Calculated properties

PBEsol+DMFT run on BaSrRhO3 (C2/m), (100) surface, 13.0 Å film finished: largest long-lived d-shell local moment in the paramagnetic state = 0.445 Bohr magnetons, maximum instantaneous local moment of a d shell = 1.265 Bohr magnetons, mass enhancement m*/m = 1.722